Calculated properties

With r2SCAN, we obtain for Ge in Fd-3m, no. 227 (relaxed [100] tensile loading at a fixed hydrostatic pressure of 4 GPa, with the pressurized crystal as the stress and strain reference) a H(ε = 15%) − H(ε = 0) in tension of 164.3 meV/atom, a H(ε = 17.5%) − H(ε = 0) in tension of 218.1 meV/atom, a H(ε = 20%) − H(ε = 0) in tension of 276.1 meV/atom, a H(ε = 22.5%) − H(ε = 0) in tension of 337.5 meV/atom, a H(ε = 25%) − H(ε = 0) in tension of 400.6 meV/atom and a H(ε = 27.5%) − H(ε = 0) in tension of 462.3 meV/atom.
Calculations on the reaction N-H* + N-TiCl3* → (N)2TiCl2* + HCl (later ligand exchange; following N-H* + TiCl4 → N-TiCl3* + HCl; the grafted Ti is bonded to one N and two NH of the surface) on TiN(111), with a full layer of NH in the places of the next N (0.93 nm² cell) with r²SCAN+rVV10 (remark: this method missed its lab check on barriers) yield an E_a from an intermediate of 0.63 eV, a backward barrier from an intermediate of 0.43 eV and an energetic span δE, max(E_j − E_i) with state j after state i, desorption included of 0.99 eV.
With ωB97X-D3(BJ), we obtain for gaseous HfCl3(dmp) (name: trichloro(3-dimethylaminopropyl)hafnium) a zero point energy (ZPE) of 4.714 eV.
With RPBE, we obtain for the vacancy adjacent to a Zn substitutional in Mo (in the lowest-energy configuration along its migration path) (remark: the same calculation in PBEsol missed its lab check) a lowest eigenvalue of the elastic dipole tensor (positive for lattice expansion) of -11.9 eV, a second-largest principal component of the elastic dipole tensor (positive if the defect expands the lattice) of -9.8 eV and a largest principal value of the elastic dipole tensor (positive for lattice expansion) of -9.8 eV.
Calculations on the etch step H(g) → H (on the site's own Si), with the surface's Ge-Si parted (the first reaction of H• near the Si-Ge dimer bond of (*Ge)2(*GeH)SiH) on Si0.5Ge0.5(100)-2×1 capped with one H per dimer atom (Si site with initial d(Si–H) = 1.49 Å and d(Si–Ge) = 2.38, 2.39, 2.44 Å, 1.22 nm² supercell) with HSE06-D3(BJ)//r²SCAN+rVV10 (remark: not checked against measurements; one random arrangement of the alloy) yield an energy of the product relative to the separated reactants of -1.12 eV.
With r2SCAN, we obtain for oxygen vacancy in amorphous In–Ga–Zn–O (In:Ga:Zn = 1:1:4) (number of atoms: 156, sample index: 6) (remark: a learned potential made the glass; not checked against measurements) an average relative energy across all O sites, each only locally relaxed, with the most stable configuration found as zero, charge +2 of 1.61 eV and a σ(E) across all O sites, charge state +2, local relaxation only of 0.63 eV.
With BEEF-vdW on rescaled rev-vdW-DF2 geometries, we obtain for substitutional Ni on one Si site 3.2 Å below the Si-terminated Mo3Si(110) surface (remark: the same calculation in rev-vdW-DF2 missed its lab check on pure metals) a substitutional formation energy referenced to ferromagnetic solid Ni and to solid Si of 1.12 eV.
Calculations on an isolated pair of neutral Mn and Kr atoms (lowest electronic state found, positive if the Kr end is positive) with scalar-relativistic r²SCAN yield a dipole moment function μ(R) at R = 1.2 Å of -0.78 D, a dipole moment function μ(R) at R = 1.3 Å of -0.83 D, a dipole moment function μ(R) at R = 1.4 Å of -0.69 D, a dipole moment function μ(R) at R = 1.5 Å of -0.46 D, a dipole moment function μ(R) at R = 1.6 Å of 3.74 D and a dipole moment function μ(R) at R = 1.8 Å of 3.79 D.
Calculations on an O atom (bonded to 3 In and 1 Zn; 2.60 Å from the defect) at an O vacancy holding one H (charge +1; as H on metal; the missing O was bonded to 4 In; nearest metals In at 2.1 Å, In at 2.2 Å, In at 2.2 Å, In at 2.4 Å and Zn at 3.5 Å) in indium zinc oxide (amorphous, 1 In per 1 Zn) with LAK on r²SCAN geometries (remark: such values missed their lab check; a learned potential made the glass) yield a ¹⁷O quadrupolar coupling constant C_Q of 1.55 MHz.
Calculations on an O atom (bonded to 3 In at 2.00 to 2.15 Å) in amorphous In-Ga-Zn oxide (In:Ga:Zn = 10:1:1) (defect-free, quenched sample 1) with LAK on r²SCAN geometries (remark: such values missed their lab check; a learned potential made the glass) yield a ¹⁷O quadrupolar coupling constant C_Q of 4.50 MHz.
With HSE06 (partly with r²SCAN force constants) + T-matrix and Boltzmann transport, we obtain for a Te substitutional on P in InP (q = +1, no scattering by free electrons or holes) (remark: the same calculation in r2SCAN missed its lab check on dopants that give free carriers; the defect's scattering is probably a little low) a lattice heat conductivity for 1 × 10¹⁷ defects per cubic centimetre at 300 K of 71.1 W/mK, a lattice component of the thermal conductivity at 300 K with 1 × 10¹⁸ defects per cm³ of 66.9 W/mK, a lattice thermal conductivity at 300 K for a defect concentration of 1 × 10¹⁹ cm⁻³ of 50.3 W/mK, a lattice thermal conductivity (LTC) with 1 × 10^20 defects/cm^3 at T = 300 K of 28.2 W/mK and a κ_ph (T = 300 K, n_def = 1 × 10²¹ cm⁻³) of 12.3 W/mK.
With r²SCAN with semicore states, we obtain for a Ga atom (bonded to 4 O at 1.82 to 1.96 Å) in indium gallium oxide (amorphous, 1 In per 1 Ga) (quenched structure 1, no defects) (remark: such values missed their lab check; a learned potential made the glass) a ⁷¹Ga NMR quadrupolar coupling parameter C_Q of 25.8 MHz.
Calculations on the reaction Si-CH3 + HF → Si-F + CH4 of one molecule with one Si-CH3 bond in OSG (SiCOH) with one methyl group per three Si atoms (modeled as Si30C10O55H30) (site selected for a low-lying product state, Si–C distance 1.83 Å, first shell of 3 O and 1 C for the attacked Si, 3 H and 1 Si for the leaving C, Si–C–neighbor angles 110°, 111°, 112°) with transition-state theory on r²SCAN+rVV10 (remark: not checked against measurements; the glass is a bond-switching model; no tunnelling or back reaction) yield a common logarithm of the preexponential factor A in s⁻¹ (T = 900 °C, zero-point contribution included) of 13.0.
With ωB97M-V/C-PCM//B3LYP-D4, we obtain for the aqueous Ge(OH)2F-OGe(OH)3 + F⁻ reaction (Ge–O cleavage, GeO2 cluster model) (3 additional explicit water molecules, 1 M etchant, associative mechanism) (remark: this method missed its lab check; the change with temperature is unreliable) a log10 of the Eyring rate constant per bond (s⁻¹) at 80 °C and 1 M etchant of 5.3.
Calculations on Mg substituting for Al at the (111) coherent twin boundary in Al in Fm-3m, no. 225 (vs. its position in the bulk host) with r²SCAN (VASP) (remark: not checked against measurements) yield a relative energy of the site with local hexagonal stacking at a distance of 0.0 Å from the middle of the fault of 0.008 eV, a site energy at 2.3 Å from the fault center (cubic stacking) of -0.035 eV, a site energy at 4.6 Å from the fault center (cubic stacking) of 0.015 eV and a site energy at 6.9 Å from the fault center (cubic stacking) of 0.006 eV.
With PBE0-D3(BJ)//ωB97X-D3(BJ), we obtain for the gas-phase dissociative electron attachment e⁻ + Ga(EtCp)Me2 → Ga(EtCp)Me + CH3⁻ (remark: not checked against measurements) a thermochemical threshold at 0 K of 3.14 eV.
With HSE06 on r²SCAN geometries, we obtain for a Zn atom (bonded to 5 O; 3.52 Å from the defect) at an O vacancy holding one H (charge +1; as H on metal; the missing O was bonded to 2 In and 2 Zn; nearest metals Zn at 1.9 Å, In at 2.1 Å, In at 2.5 Å, Zn at 3.0 Å and Ga at 3.4 Å) in amorphous In-Ga-Zn-O (In:Ga:Zn = 1:1:2) (remark: such values missed their lab check; a learned potential made the glass) a ⁶⁷Zn NMR quadrupolar coupling parameter C_Q of 15.1 MHz.
Calculations on the reaction CH2CHCHCH2* + O* → CH2CHCHCH* + OH* on Ru(0001) with optB88-vdW//rev-vdW-DF2 (remark: not checked against measurements) yield a surface reaction energy ΔE, each adsorbate in its own cell of 0.43 eV.
With r²SCAN-D4/SMD//B3LYP-D4, we obtain for the aqueous cleavage of the Si-O bond of Si(OH)3-OHf(OH)3 (a cluster model of a silicate of Hf) by HF (3 further explicit waters, etchant at 1 mol/L, an alternative to the lowest path found, associative path) (remark: this method missed its lab check; the metal has fewer neighbors than in many solids, so may react far more easily than its film; the metal may hold too few waters; forms with a further bridge, which can be much lower, were left out) a ΔG‡(25 °C, largest rise from reactants or any earlier minimum) of 66.5 kJ/mol.
With r2SCAN, we obtain for a Zr substitutional on Al adjacent to a C substitutional on Al in sapphire (Al2O3) (charge +2, C3 symmetry, local vibrational mode: the highest of 2, 2-fold degenerate) (remark: its lab check passed, but had no case like this) a wave number within the harmonic approximation of 1403 1/cm, an ω_harm (reduced displacement set for functional comparison) of 1405 1/cm and a harmonic vibrational wavenumber after ¹²C → ¹³C isotopic substitution of the defect's C of 1362 1/cm.
With RPBE at r²SCAN's lattice, we obtain for a N substitutional on O adjacent to an As substitutional on Si in α-quartz SiO2 in P3_221, no. 154 (charge +1, C1 symmetry, local vibrational mode: the only one, an asymmetric Si-N-As stretch, in a phonon gap) (remark: its lab check passed, but had no case like this) a wave number within the harmonic approximation of 896 1/cm.
Calculations on Lu8Te in P-62m (r2SCAN structure) with r²SCAN + SOC + Boltzmann transport with a constant mean free path (remark: not checked against measurements) yield an orbital magnetoresistance with the field perpendicular to the current (three-axis average, field × mean free path = 100 T nm) of 1.8 %, an orbital magnetoresistance with the field perpendicular to the current (three-axis average, field × mean free path = 1000 T nm) of 61 %, an ordinary (orbital) longitudinal magnetoresistance averaged over three axes at a field–mean-free-path product of 100 T nm of 0.75 % and an ordinary (orbital) longitudinal magnetoresistance averaged over three axes at a field–mean-free-path product of 1000 T nm of 20 %.
Calculations on AlN in P6_3mc, no. 186 (WZ, (11-22)[-1-123] shear loading, other σ_ij = 0) with r2SCAN yield a length of the most stretched Al–N bond at 17.5% shear strain of 1.946 Å, a length of the most stretched Al–N bond at 21% shear strain of 1.953 Å, a length of the most stretched Al–N bond at 24.5% shear strain of 1.956 Å, a length of the most stretched Al–N bond at 26.2% shear strain of 1.957 Å and a length of the most stretched Al–N bond at 28% shear strain of 1.956 Å.
Calculations on gaseous CF3CO2 with ωB97M-V//ωB97X-D3(BJ) (remark: not checked against measurements) yield an adiabatic electron affinity (AEA) of 4.45 eV.
Calculations on amorphous Al2SiO5 with one added Li atom (for q = +1, averaged over cells with only the lowest-energy site of each counted) with r2SCAN (remark: a learned potential made the glass) yield a Bader partial charge of lithium of 0.92 e and a total magnetization of 0 μ_B.
Calculations on the gas-phase reaction Al(CH3CH(CH2)CH3)3 → Al(CH3CH(CH2)CH3)2(CH3) + CH3CHCH2 with PBE0-D3(BJ) (remark: the same calculation in ωB97M-V missed its lab check on main-group barriers) yield an activation enthalpy at 298 K (one step) of 146.0 kJ/mol and an activation entropy at 298 K and 1 bar (one step) of -1 J/(mol K).
With optB88-vdW//rev-vdW-DF2, we obtain for the reaction NiCp(NO)* → Ni(Cp)* + NO* on Ni(111) (remark: the same calculation in rev-vdW-DF2 missed its lab check) an activation energy (E_a) relative to the adsorbed reactant state of 0.44 eV and an E_TS − E(gas-phase reactant) of -1.79 eV.
Calculations on D022 VNi3 with PBEsol + Boltzmann transport (remark: the same calculation in r2SCAN missed its lab check) yield an electron-phonon resistivity at 673 K along [100] of 35.4 μΩ cm, a c-axis phonon-limited resistivity at 673 K of 34.7 μΩ cm and a ρ_ph,avg at 673 K (average over directions) of 35.2 μΩ cm.
With CCSD(T)//PBE0-D3(BJ), we obtain for the gas-phase reaction SiEt4 → SiEt3 + Et a bond dissociation enthalpy (BDE) at 298 K of 368.1 kJ/mol.
With r2SCAN, we obtain for C substituting for Sb at an intrinsic stacking fault (ISF) on (111) in GaSb in F-43m, no. 216 (defect charge of -1) (remark: not checked against measurements) a dopant segregation energy at the site closest to the fault plane, taken from the side of the polar fault with the lower dopant energy, negative values meaning segregation is favored of 0.088 eV and a dopant segregation energy at the most favorable site near the fault, taken from the side of the polar fault with the lower dopant energy, negative values meaning segregation is favored of 0.030 eV.
With PBE0-D3(BJ)//ωB97X-D3(BJ), we obtain for gaseous FeO⁺ (sextet, cation of: iron monoxide) (remark: the quartet is spin-contaminated, so the true gap may differ much) an electronic energy of the S = 3/2 state relative to the S = 5/2 state of 0.33 eV.
With ωB97M-V//PBE0-D3(BJ), we obtain for the gas-phase reaction Al(N(CH3)2)2(MeCp) → Al(N(CH3)2)(MeCp) + N(CH3)2 (remark: not checked against measurements) a heat of reaction, ΔH, at 298 K of 364.1 kJ/mol.